Simulation summary

With DFT (PBEsol), we obtain for the (110) La2AsSe surface (space group P4/mmm, no. 123) (15.2 Å thick film) an E_surf of 0.62 J m-2.
With DFT (r2SCAN), we obtain for substitutional Nb on the Ti site in MgTiFe4 (space group F-43m, no. 216) (on 1 of 4 sublattice sites) (remark: doubtful) a density of states within about 0.4 eV of the Fermi energy of 0.757 states/eV per atom, a spin polarization near E_F of -42.96 %, a total spin magnetic moment of the cell of 29.28 μ_B and a largest atomic spin magnetic moment of 2.485 μ_B.